Calculated properties

Formula, Symmetry, Case, Method, Result
C3 Si1 Ta2 W2, No. 12, -, DFT (PBEsol), bulk modulus B0 206 GPa
Al3 Co1 Cu1 Ni1 (110) surface, No. 99, d_slab = 4.1 Å, HSE06 hybrid DFT, net magnetic moment μ 0.33 μ_B/atom
silver metaborate (AgBO2), No. 12, "neutral Ag self-interstitial, cell size N_atoms = 32", optB86b-vdW, calculated largest energy gap near the Fermi level 1.010 eV; calculated HOMO-LUMO gap 0.000 eV
ordered Hf0.2Ti0.8C, No. 12, "neutral C vacancy (next to 2 Hf and 4 Ti), cell size N_atoms = 30", EV93, density of states within about 0.4 eV of the Fermi energy 0.193 states/eV per atom
NiAl2, C2/m, -, r2SCAN meta-GGA, shortest interatomic contact 2.446 Å
Ge1 K1 N1 O1 (100) surface, No. 29, d_slab = 11.5 Å, DFT-LDA, EA 2.62 eV
Cu1 Ga2 Sc2, No. 127, "neutral antisite Ga on the Cu sublattice, cell size N_atoms = 30", r2SCAN meta-GGA, mean radial displacement of the defect's first coordination shell (positive outward) 0.103 Å; maximum displacement of a host atom from its unrelaxed position 0.105 Å
ordered CsI1.5Br0.5, No. 8, -, HSE06 hybrid DFT, bulk modulus B0 7 GPa